First-principles data

Q: What does r2SCAN give for an O atom (neighbours Ga at 1.88 Å (which has 4 O), Ga at 1.91 Å (4 O), Ga at 2.20 Å (5 O), Ga at 2.20 Å (6 O); 3.96 Å from the defect) at an O vacancy holding one H (charge +1; as H on metal; the missing O was bonded to 3 Ga; nearest metals Ga at 1.8 Å, Ga at 2.1 Å, Ga at 2.4 Å, Ga at 3.2 Å and Ga at 3.5 Å) in amorphous Ga2O3 (a-Ga2O3) (remark: not checked against measurements; a learned potential made the glass; without the cell's charged background, about 0.2 eV higher per unit of positive charge; with the core hole its sign may differ)?
A: The ΔEB(O 1s, initial state) with respect to the pristine-film O average is 0.60 eV and the initial-state ΔBE(O 1s) vs. the same atom without the defect is 0.90 eV.

Q: What does r2SCAN ΔSCF on r2SCAN+rVV10 geometries give for a surface N atom (bonded to 2 H, and to Si of the adsorbate; donating an H bond to N; 1.3 Å above the adsorbate-free surface's top heavy atom) beside reacted Si2H6 (split into H5NSi (with NH2 from the slab, with no bond to the surface) and SiH3 (on Si)) on Si(100)-(2×1) with one NH2 and one H coadsorbed on each dimer in a non-alternating arrangement along the row (coverage 0.85 × 10¹⁴ cm⁻²) (remark: its lab check passed, but had no case like this; other products may be lower)?
A: The BE(N 1s) relative to E_vac of the surface prior to adsorption (single-line experimental calibration) is 402.39 eV.